Within r²SCAN+U, Ba2 Mo1 Np1 O6 (I4/m) is found to have a ⟨V_Bader⟩(Ba) of 22.8 Å³, a ⟨V_Bader⟩(Np) of 14.5 Å³, a ⟨V_Bader⟩(Mo) of 12.0 Å³ and a ⟨V_Bader⟩(O) of 13.4 Å³. C5H3ClN2O2 (P21/c) was studied in r²SCAN+rVV10, where its ⟨V_Bader⟩(C) equals 9.5 Å³, its ⟨V_Bader⟩(H) equals 5.7 Å³, its ⟨V_Bader⟩(O) equals 15.8 Å³, its ⟨V_Bader⟩(N) equals 10.7 Å³ and its ⟨V_Bader⟩(Cl) equals 28.2 Å³.